Calculated properties

trigonal ScAlN₂ (space group No. 164) by PBE0 → calculated energy band gap 2.0 eV